Calculated properties

Gd substituting for Bi (GdBi) (6-fold site) in BiNbO4 (P-1, #2) (1 in every 4 substituted) was studied in r2SCAN, where its total magnetization of the cell equals 7 Bohr magnetons and its largest on-site spin moment equals 6.750 Bohr magnetons. Within HSE06, an AcTlSe2(11-20) slab (R-3m, #166) (film thickness 6.8 Å) is found to have a theoretical electronic band gap of 1.5 eV. Within HSE06, CsK2Br3 (Immm) is found to have a unit-cell edge length a of 4.849 Å, a cell parameter along the b axis of 6.989 Å, a unit-cell parameter c of 14.68 Å, a mass density of 3.010 g/cm³, a mean nearest-neighbour distance of 3.354 Å and a shortest nearest-neighbor distance of 3.298 Å. Sr substituting for Gd (SrGd) in A-type Gd2O3 (1 in every 12 substituted) was studied in r2SCAN, where its total magnetization of the cell equals 76 Bohr magnetons and its largest on-site spin moment equals 6.744 Bohr magnetons. A neutral Se-on-Pb antisite defect (SePb) (site 3 of 4) in Pb4SnSe4Te (Cm, #8) (30-atom supercell, referenced to the pure elements) was studied in r2SCAN, where its E_form equals 2.7 eV. Within HSE06, ordered Cd0.625Hg0.375Se0.5Te0.5 (Pm, #6) is found to have a theoretical widest gap in the density of states around E_F of 0.558 eV and a theoretical E_LUMO − E_HOMO of 0.558 eV. Within r2SCAN+rVV10, a neutral Sn-on-Ge antisite defect (SnGe) in ordered Sn0.4375Ge0.125Si0.4375 (P2, #3) (32 atoms per supercell) is found to have a density of states N(E) averaged over approximately E_F ± 0.4 eV of 0.034 states/eV per atom. Ti substituting for Mg (TiMg) in calcium titanate-type MgAl2O4 (1 in every 6 substituted) was studied in r2SCAN, where its theoretical widest gap in the density of states around E_F equals 4.386 eV and its theoretical E_LUMO − E_HOMO equals 1.165 eV. YB2C (Pbam, #55) was studied in HSE12s, where its density of states N(E) averaged over approximately E_F ± 0.4 eV equals 0.167 states/eV per atom. Within HSE06, La2YIn3S6 (C2/m, #12) is found to have a unit-cell edge length a of 7.205 Å, a cell parameter along the b axis of 12.47 Å, a unit-cell parameter c of 7.835 Å, a mass density of 4.478 g/cm³, a mean nearest-neighbour distance of 2.893 Å and an angle β between the conventional lattice vectors a and c of 107.8 degrees. N substituting for C (next to 6 Ti) in Ti3TaC2As2 (P3m1) (1 in 8) was studied in PBEsol, where its density of states N(E) averaged over approximately E_F ± 0.4 eV equals 0.434 states/eV per atom. A neutral missing Ba atom (VBa) in Ba2LaRuO6 (P-1, #2) (30 atoms per supercell) was studied in r2SCAN (remark: not the ground state), where its average nearest-neighbor outward relaxation at the defect site equals 0.150 Å and its largest displacement of a host atom equals 0.580 Å. Nb substituting for Ta (Nb_Ta) in HfTaVSi6 (P2, #3) (1 in every 4 substituted) was studied in HISS, where its density of states N(E) averaged over approximately E_F ± 0.4 eV equals 0.202 states/eV per atom. Within MN15, ordered K0.5Rb1.5TeBr4I2 (Pm, #6) (remark: doubtful: it includes the strain energy of another functional's geometry) is found to have a mixing energy relative to K2TeBr4I2 and Rb2TeBr4I2 in the C2/m structure of 1.952 meV atom⁻¹. Within PBEsol, a neutral interstitial Li atom (Li_i) in Ba3ZrCr2O9 (P-3m1, #164) (30-atom supercell, referenced to the pure elements) is found to have an E_form of -0.1 eV. a Hf4ZrC2N3(100) slab (C2/m, #12) (film thickness 18.6 Å) was studied in HSE12, where its theoretical electronic band gap equals 0.0 eV.